First-principles data

Crystal & Space group & System & experimental value & Functional & Workfunction [eV] \\
\hline
η2-CuAl(010) surface & - & - & - & DFT-PBEsol & 4.72 \\
vanadium dioxide (VO$_{2}$) & C2 & (60-1) slab & VO2 (P21/c): work function 4.81 eV & DFT-r2SCAN & 4.99 \\
BaPdZn(10-13) surface & P6$_{3}$/mmc & - & - & DFT (LDA) & 2.94 \\
CaPt$_{4}$Ga$_{2}$(201) surface & P4$_{2}$/mnm & - & - & DFT-r2SCAN & 4.36 \\
BaPd3Cu2 & P6/mmm & (21-31) surface & - & DFT-PBEsol & 3.92 \\
Ca$_{13}$Al$_{14}$(110) surface & C2/m & - & - & DFT-r2SCAN & 2.83 \\
Lu$_{3}$Pt$_{4}$(11-20) surface & R-3 & - & - & r2SCAN+rVV10 & 4.24 \\
beta-zirconium monosilicide(010) surface & Cmcm & - & - & DFT-r2SCAN & 3.14 \\
monoclinic Nb$_{12}$O$_{29}$(20-1) surface & - & - & - & DFT-r2SCAN & 3.50 \\
Cu2ZrSn & P63/mmc & (10-11) surface & - & DFT-r2SCAN & 4.09 \\
TmIr(211) surface & Pm-3m & - & - & DFT-r2SCAN & 3.37 \\
Y$_{6}$Ag$_{5}$Tl(021) surface & Cmmm & - & - & DFT-r2SCAN & 3.05 \\
CrB-type vanadium monoboride(130) surface & - & - & - & DFT-r2SCAN & 4.69 \\
Ti$_{2}$SiAs$_{3}$(001) surface & P-4m2 & - & - & DFT-r2SCAN & 5.29 \\
Y$_{4}$Rh$_{7}$As$_{6}$(211) surface & Im-3m & - & - & DFT-r2SCAN & 3.67 \\
SbTe$_{5}$(001) surface & P2/m & - & - & r2SCAN+rVV10 & 4.76 \\
SrZn$_{3}$Ga(110) surface & I4mm & - & - & DFT-r2SCAN & 3.64 \\
Y$_{2}$Zr$_{3}$Si$_{4}$(001) surface & P2$_{1}$/c & - & - & r2SCAN+rVV10 & 3.49 \\
Ta5Ge3 & I4/mcm & (112) surface & - & DFT-r2SCAN & 3.92 \\
Nb$_{4}$SiC$_{3}$(10-10) surface & P6$_{3}$/mmc & - & - & DFT-r2SCAN & 3.79 \\
NdNi2In & Pmma & (001) surface, no spin & - & DFT-r2SCAN & 3.76 \\
La$_{4}$GeSe$_{3}$(105) surface & I4/mmm & - & - & DFT-r2SCAN & 2.53 \\
NbSe5 & Cmcm & (010) surface & - & rev-vdW-DF2 & 4.59 \\
GdCdIn2 & Cmcm & (221) surface & - & DFT-r2SCAN & 3.88 \\